DFT results

ScSi₂ in I4₁/amd by r2SCAN -> compression modulus 100 GPa
RhBi₈As₇S₂₄ in P1 by HSE06 -> theoretical Eg 1.44 eV
Nb₂GeC MAX phase in P6₃/mmc, spin polarization neglected by r2SCAN -> formation enthalpy -0.60 eV per atom
Ta₂YN₄(130) surface in Cmcm by r2SCAN -> Ead of H using r²SCAN 0.10 eV, ΔE_ads(OH) at the r²SCAN level -1.065 eV, ΔE(H*) − ΔE(OH*) computed with r2SCAN 1.16 eV
rock-salt MnO by r2SCAN+U -> maximum on-site magnetic moment 4.25 μB, volume magnetization μ0M 0.00 T, lowest energy among non-FM spin configurations, referenced to FM -71 meV per magnetic atom [observed: ordered moment 4.58 μB (for Mn)]
CuC₂S₂O₆F₆ in P1̄ by r2SCAN+U+rVV10 -> rigidity modulus 12 GPa, modulus of elasticity in tension 31 GPa
Y₂Ge₂O₇ in P1̄ by r2SCAN -> formation enthalpy -2.82 eV per atom
Ni₁₅Fe₄As in C2/m by r2SCAN -> compression modulus 207 GPa
InYS₃ in Pnma by r2SCAN -> formation enthalpy -1.54 eV per atom
In₈SbAs₇F₄₈ in R3̄ by r2SCAN -> total magnetic moment per atom 0.00 μB/atom
cubic ZrSrO₃(110) surface in Pm3̄m by r2SCAN+rVV10 -> specific surface energy 1.35 J m-2
Sc₃BO₆(021) surface in Cmc2₁ by r2SCAN+rVV10 -> semi-local DFT electron affinity (EA) 2.19 eV, semilocal ionisation potential IP = E_vac − EV 6.52 eV
Al₂BaSe₄ in Cccm, gap: HSE06, wavelength: 589, thickness: 500 by r2SCAN with independent particles and HSE06's gap -> polarization anisotropy of the absorption onset 0.14 eV, absorption coefficient at 589 nm 0.00 per μm, theoretical maximum solar cell efficiency for a film 500 nm thick 0.0 %, independent-particle electronic dielectric constant 4.81, Abbe number Vd 19.4
ordered Hf₀.₈₇₅Ti₀.₁₂₅O₂ in F4̄3m, spin polarization neglected by r2SCAN0 -> theoretical Eg 6.51 eV
GaGeO₃(110) surface in C2/c by r2SCAN -> specific surface energy 0.20 J m-2
alpha-SnCsBr₃ by r2SCAN+rVV10 -> mass density 4.24 g cm⁻³, decomposition energy ΔEd (compound minus competing phases) 6 meV/atom, cohesive energy of the solid 3.09 eV per atom
Zn₁₂Mg₃SiTe₁₆(101) surface in I4̄m2 by r2SCAN -> specific surface energy 0.31 J m-2
Sr3Ag2In9 in Immm by r2SCAN -> rigidity modulus 27 GPa, modulus of elasticity in tension 68 GPa
Y2InN in Cmcm by r2SCAN -> formation enthalpy -1.22 eV per atom
Y4SiSe3 in I4/mmm by r2SCAN -> mass density 5.30 g cm⁻³, decomposition energy ΔEd (compound minus competing phases) -2 meV/atom, cohesive energy of the solid 5.43 eV per atom, total DOS at the Fermi energy 0.34 per eV per atom
wurtzite MgSe by r2SCAN+rVV10 -> mass density 3.29 g cm⁻³, decomposition energy ΔEd (compound minus competing phases) 19 meV/atom, cohesive energy of the solid 3.71 eV per atom [observed: MgSe (cubic): density 4.2 g/cm³; MgSe (phase not stated): cohesive energy 662 kJ/mol (heats of formation)]
CaSb2Se2F4 in I4/mmm, (107) surface by r2SCAN -> ionisation energy 5.12 eV
Sr₃P₄ in Fdd2 by HSE06 -> theoretical minimum direct band gap 1.70 eV, bandgap calculated with spin–orbit coupling (SOC) 1.49 eV
NbTi₂Si₂ in P4/mbm by r2SCAN+rVV10 -> volume per atom 15.2 Å^3/atom
bytízite (Cu₃SbSe₃), (210) surface by r2SCAN -> ionisation energy 4.81 eV
δ-Ni₃Sb by r2SCAN -> mass density 9.87 g cm⁻³, decomposition energy ΔEd (compound minus competing phases) 34 meV/atom, cohesive energy of the solid 4.20 eV per atom, total DOS at the Fermi energy 0.70 per eV per atom
NiAs-type IrSb by r2SCAN -> rigidity modulus 68 GPa, modulus of elasticity in tension 182 GPa
rock-salt ZrC in Fm-3m by r2SCAN -> formation enthalpy -1.00 eV per atom [observed: formation enthalpy -188 kJ/mol, or -0.974 eV/atom (298 K)]
Zn₂SiO₄-III in Pnma by the study of doping limits (r2SCAN, against HSE06's band edges) -> n-type Fermi-level pinning position below the conduction band edge -0.53 eV, p-type doping limit above the VBM 1.55 eV
Al₃Th₂Si(202̄1) surface in P6/mmm by r2SCAN -> WF 3.97 eV
V₂ZrSe₄ in Cm by r2SCAN+rVV10 -> total magnetic moment per atom 0.00 μB/atom
Y3Ge7 in Cmmm by RPBE (remark: −0.07 eV on another face) -> N adsorption energy (RPBE) -0.31 eV